DFT results

At the RPBE on r2SCAN+rVV10 geometries level, a shorted capacitor of tetragonal (P4mm) PbZr0.5Ti0.5O3 (001) between Ir-ended IrAl(001) electrodes (17 cation planes thick, ending in (Zr,Ti)O2, ordered alloy, CsCl-type IrAl strained to fit the film, abrupt single-domain model) (remark: not checked against measurements; the electrode is strained by up to 5.7%; sensitive to the k-mesh; carriers spilled into the film in r2SCAN+rVV10, so barriers and fields reflect a pinned band edge, not the interface) shows an internal electric field along the film normal (positive along the polarization) of -3.6 MV/cm. According to TASK on r2SCAN+rVV10 geometries, a shorted capacitor of tetragonal (P4mm) PbTiO3 (001) between Au(001) electrodes (16 cation planes thick, ending in TiO2 below and PbO above, fcc Au strained to fit the film, abrupt single-domain model, polarized toward the top interface, reached by spontaneous reversal from the opposite polarity) (remark: not checked against measurements; the electrode is strained by up to 5.7%) has an internal electric field along the film normal (positive along the polarization) of -3.1 MV/cm. At the r2SCAN+rVV10 level, (001)-oriented polar orthorhombic Hf0.5Zr0.5O2 (space group Pca2_1) between short-circuited nitrogen-terminated TiN(111) electrodes (8 cation layers thick, ordered alloy, rock-salt TiN strained to match the film, abrupt interfaces, single domain, polarization referenced to cubic fluorite, 1/2 extra O per outermost cation at the top interface, polarization pointing toward that interface) (remark: not checked against measurements; an electrode reconstructed) shows an internal electric field along the film normal (positive along the polarization) of 2.3 MV/cm. At the LDA on r2SCAN+rVV10 geometries level, a shorted capacitor of polar (Pca21) HfO2 (001) between Ti-ended TiN(111) electrodes (8 cation planes thick, rock-salt TiN strained to fit the film, abrupt single-domain model, polarization counted from cubic fluorite, with 1/2 F added for each outermost cation at its top interface, polarized toward the top interface) (remark: not checked against measurements) shows an internal electric field along the film normal (positive along the polarization) of -1.2 MV/cm.